ZrRuAl [P31m], Zn substituting for Al, 1 in 9; r²SCAN+SOC; density of states within about 0.4 eV of the Fermi energy 0.662 states/eV per atom